DFT (r2SCAN) predicts that TaAgK<sub>2</sub>Se<sub>4</sub> (Fddd, no. 70) has an energy of formation of -1.09 eV/atom.